formula, space group, theory, formation energy [eV atom⁻¹], observed
Eu3Ti2O5, Immm, r2SCAN, -3.0, -
CaScBi, P4/nmm, r2SCAN, -0.8, -
CsGaTe2, C2/c, r2SCAN+rVV10, -0.9, -
BaCaGa4O8, Imm2, r2SCAN, -2.5, -
MgZrBi, P4/nmm, r2SCAN, -0.4, -
MnSn2I6, P-31m, optB88-vdW, -0.5, -
HgGa2Se3, P21/m, r2SCAN+D4, -0.5, -
CaGa2S4, Cccm, r2SCAN+rVV10, -1.3, -
HfGe15Te8Se8, P1, r2SCAN, -0.1, -
Ca2In, Pnma, PBEsol, -0.4, -
PuPt5, P6/mmm, r2SCAN, -0.7, "PuPt5 (phase not stated): formation enthalpy = -265 kJ/mol, or -0.457 eV/atom (298 K, Knudsen effusion mass spectrometry)"
NdNi4Al, Cmmm, r2SCAN, -0.4, -
Lu3Ni8Al, P63/mmc, r2SCAN, -0.5, -
CsLuZnSe3, Cmcm, r2SCAN+rVV10, -1.6, -
Hf3Si2, P4/mbm, r2SCAN, -0.8, -
Gd3YO6, Ia-3, HSE06, -3.6, -
FeCo4Al, P3m1, r2SCAN, -0.2, -
MgPtZn, Cmcm, r2SCAN, -0.6, -
ZrNiGe2, P4/nmm, r2SCAN, -0.6, -
ThSi, Pnma, r2SCAN+rVV10, -0.7, formation enthalpy = -126 kJ/mol (298 K)
Y3Ni6Pb5, Immm, r2SCAN, -0.3, -
YInSe3, Pnma, r2SCAN+rVV10, -1.4, -
YZnAsO, P4/nmm, HSE06, -2.0, -
Cu12NbO4(PO4)3, P3m1, r2SCANh, -1.3, -
AgHg8Cd7Se8S8, P1, r2SCAN+rVV10, -0.4, -
ordered Hg0.5Zn0.5Se, R3m, r2SCAN, -0.5, -
Pd5InAs, P4/mmm, r2SCAN, -0.5, -
ordered W0.5Mo0.5O3, Amm2, HSE06, -2.0, -
CdPtF6, R-3, r2SCAN, -1.9, -
Ag2CdGeTe2Se2, C2, HSE06+D3, -0.2, -
AuCu3-type YIn3, Pm-3m, r2SCAN+rVV10, -0.5, -
RbAlS3, Cc, HSE06, -1.1, -